First-principles data

[r2SCAN ΔSCF on r2SCAN+rVV10 geometries] α-cristobalite SiO₂ (101) with silanol number αOH = 4.9 nm⁻² (single silanols), C atom (in C9H24HfN3O3; bonded to 3 H and N; one of 3 alike) of the adsorbed product of the step O-Hf(NEtMe)3* + O3 → O-Hf(NEtMe)2(NMeCHMe-OOOH)* (earlier: Hf(NEtMe)4 binds at O-H and loses NEtMe as HNEtMe), coverage 0.61 × 10¹⁴ cm⁻² (remark: its lab check passed, but had no case like this; the product may have lower forms): C 1s core-electron binding energy (CEBE) from the adsorbate-free substrate's vacuum level on a scale anchored to one measured line = 290.80 eV